Computed values

When tetragonal Cd2GeSiP4 (I-4, No. 82) (gap: HSE06, wavelength: 193, period: 100, width: 30, height: 150) is calculated with an index that was given by hand (remark: with an index that was given by hand), the wire-grid extinction ratio at 193 nm is 18.2 dB, the wire-grid transmittance at 193 nm is 29 %, the film's refractive index n at 193 nm is 1.49 and the film's extinction coefficient k at 193 nm is 2.01. When pilsenite (Bi4Te3) is calculated with Meep, on r2SCAN+rVV10, the wire-grid extinction ratio at 193 nm is 10.2 dB and the wire-grid transmittance at 193 nm is 23 %. We ran Meep, on r2SCAN+U with the gap of HSE06 on tetragonal BaLa2Cu2O6 (I4/mmm, No. 139) and found that its wire-grid extinction ratio at 193 nm is 12.2 dB and its wire-grid transmittance at 193 nm is 48 %. We ran Meep, on r2SCAN+rVV10 on rhombohedral GaSn2Bi (R3m, No. 160) and found that its wire-grid extinction ratio at 193 nm is 7.5 dB and its wire-grid transmittance at 193 nm is 27 %. We ran Meep, on r2SCAN with the gap of HSE06 on Gd2Si2O7 (P-1) and found that its wire-grid extinction ratio at 193 nm is 0.0 dB and its wire-grid transmittance at 193 nm is 96 %. We ran Meep, on r2SCAN on orthorhombic YPdGa (Pnma, No. 62) and found that its wire-grid extinction ratio at 193 nm is 15.5 dB and its wire-grid transmittance at 193 nm is 26 %. When Cu2O (Pn-3m) is calculated with Meep, on r2SCAN with the gap of HSE06, the wire-grid extinction ratio at 193 nm is 14.2 dB and the wire-grid transmittance at 193 nm is 26 %. We ran Meep, on r2SCAN on orthorhombic Sr3Bi2O (Cmcm, No. 63) and found that its wire-grid extinction ratio at 193 nm is 10.9 dB and its wire-grid transmittance at 193 nm is 23 %. We ran Meep, on r2SCAN on cubic Li2PdGa (F-43m, No. 216) and found that its wire-grid extinction ratio at 193 nm is 9.0 dB and its wire-grid transmittance at 193 nm is 22 %. We ran Meep, on r2SCAN+rVV10 with the gap of HSE06 on tetragonal Ca5Cu2N4 (P4/ncc, No. 130) and found that its wire-grid extinction ratio at 193 nm is 22.9 dB and its wire-grid transmittance at 193 nm is 30 %. When hexagonal Ba3OsN3 (P63/m, No. 176) is calculated with Meep, on r2SCAN with the gap of HSE06, the wire-grid extinction ratio at 193 nm is 23.9 dB and the wire-grid transmittance at 193 nm is 31 %. When DyMg5Bi4 (P-3m1) is calculated with Meep, on r2SCAN, the wire-grid extinction ratio at 193 nm is 9.2 dB and the wire-grid transmittance at 193 nm is 28 %. We ran Meep, on r2SCAN on Ti2In2N (P-3m1) and found that its wire-grid extinction ratio at 193 nm is 9.1 dB and its wire-grid transmittance at 193 nm is 27 %. We ran Meep, on r2SCAN on hexagonal Pb5V3O12 (P63/m, No. 176) (gap: own, wavelength: 193, period: 100, width: 30, height: 150) and found that its wire-grid extinction ratio at 193 nm is 34.3 dB and its wire-grid transmittance at 193 nm is 23 %. When fluorite-type cobalt disilicide (Fm-3m, No. 225) is calculated with Meep, on r2SCAN, the wire-grid extinction ratio at 193 nm is 27.3 dB and the wire-grid transmittance at 193 nm is 37 %. We ran Meep, on r2SCAN on α-tantalum and found that its wire-grid extinction ratio at 193 nm is 20.9 dB and its wire-grid transmittance at 193 nm is 47 %.